{"compound": "fluorite CdF2", "system": "-1.5% uniaxial strain along [110]", "expt.": "unstrained CdF2 (Fm-3m): static permittivity 8.33 (300 K, at 0.1-10 MHz)", "method": "DFT (PBEsol)", "static k value": 8.1}